Calculated properties

PBEsol predicts that O_i[0] in Ru3CuAl4 (space group P4/mmm, tetragonal) (32-atom cell, from the pure elements) has a formation energy of -0.92 eV.

r2SCAN predicts that Se_Te[0] (site 1 of 3) in Cd8SSe2Te5 (space group Pmm2, orthorhombic) (32-atom cell, from the pure elements) has a formation energy of -0.40 eV.

HSE06 predicts that a neutral In vacancy in Mg7In (space group Fm-3m) (64-atom cell, Mg-rich) (remark: doubtful: it includes the strain energy of another functional's geometry) has a formation energy of 0.86 eV.

vdW-DF2 predicts that Al_Zn[0] in Ti2ZnAl3 (space group P63/mmc, hexagonal) (36-atom cell, from the pure elements) (remark: doubtful: it includes the strain energy of another functional's geometry) has a formation energy of -0.25 eV.

r2SCAN+rVV10 gives a neutral Ag-on-Te antisite in Ag2ZnSnS2Te2 (space group Fmm2) (32-atom cell, from the pure elements) a formation energy of 1.58 eV.

r2SCAN gives Au_Sb[0] in BaAuSb (space group P63/mmc, hexagonal) (24-atom cell, from the pure elements) a formation energy of 1.13 eV.

PBEsol predicts that V_Ga[0] (site 4 of 4) in InGa4AsSb4 (space group Cm, monoclinic) (30-atom cell, from the pure elements) (remark: doubtful) has a formation energy of 1.92 eV.

r2SCAN gives F_i[0] in LuF3 (space group Pm-3m, cubic) (32-atom cell, Lu-rich) a formation energy of 6.10 eV.

r2SCAN+SOC predicts that V_Cu[0] in TaNi4Cu (space group F-43m, cubic) (24-atom cell, from the pure elements) (remark: doubtful: it includes the strain energy of another functional's geometry) has a formation energy of 1.84 eV.

OFR2 gives a neutral Ir-on-Y antisite in Y2Ir3Ga (space group R-3m) (48-atom cell, from the pure elements) (remark: doubtful: it includes the strain energy of another functional's geometry) a formation energy of 2.82 eV.

r2SCAN predicts that V_Te[0] in Hf3S4Te2 (space group P-3m1, trigonal) (36-atom cell, from the pure elements) (remark: doubtful: it includes the strain energy of another functional's geometry) has a formation energy of 2.86 eV.

LAK predicts that V_O[0] (5-fold site) in Sr6NbO8 (space group Fm-3m, cubic) (30-atom cell, from the pure elements) (remark: doubtful: it includes the strain energy of another functional's geometry) has a formation energy of 6.54 eV.

LAK predicts that a neutral Sc-on-Sb antisite in ScPd5Sb (space group P4/mmm) (28-atom cell, from the pure elements) (remark: doubtful: it includes the strain energy of another functional's geometry) has a formation energy of -0.15 eV.

PBEsol gives V_Zn[0] in ZnAl (space group P4/nmm, tetragonal) (32-atom cell, Zn-rich) a formation energy of 0.58 eV.

PBEsol predicts that V_Yb[0] (12-fold site) in Yb3Cu4Si4 (space group C2/m, monoclinic) (33-atom cell, from the pure elements) has a formation energy of 3.70 eV.

vdW-DF3-opt1 gives V_Rh[0] in Hf3Rh2NiGa3 (space group P31m, trigonal) (27-atom cell, from the pure elements) (remark: doubtful: it includes the strain energy of another functional's geometry) a formation energy of 2.76 eV.